Simulation summary

a-InGaZnO₄ (low density, 5.24 g/cc), O vacancy with one H 4.1 Å away (charge 0; as H on metal; the missing O was bonded to 2 In and 1 Zn; the metals nearest to the vacant site are In at 1.8 Å, In at 1.9 Å, Zn at 2.2 Å, Zn at 2.5 Å and In at 3.5 Å) by HSE06 hybrid DFT (remark: not checked against measurements; a learned potential made the glass) => energy measured from the midpoint of the two neighbouring charge states' energies (never thermodynamically stable if positive) 1.41 eV